Simulation summary

Within r2SCAN, Au at an interstitial site (Au$_{\mathrm{i}}$) in bromellite (beryllium oxide) is found to have a nearest-neighbour distance d$_{NN}$ of Au (neighbour: O), charge +4 of 1.97 Å, a nearest-neighbour distance d$_{NN}$ of Au (neighbour: O), charge +3 of 1.88 Å, a nearest-neighbour distance d$_{NN}$ of Au (neighbour: O), charge +2 of 1.92 Å and a nearest-neighbour distance d$_{NN}$ of Au (neighbour: O), charge +1 of 1.89 Å. Within DD-RSH-CAM, Sc-site Au (Au$_{\mathrm{Sc}}$) in cubic scandium oxide (on the 24d site with 6 O neighbours at a mean 2.12 Å) is found to have a nearest-neighbour distance d$_{NN}$ of Au (neighbour: O), charge -1 of 2.09 Å, a magnitude of the Au displacement from its lattice site for defect charge -1 of 0.18 Å, a nearest-neighbour distance d$_{NN}$ of Au (neighbour: O), charge -2 of 2.03 Å and a magnitude of the Au displacement from its lattice site for defect charge -2 of 1.05 Å.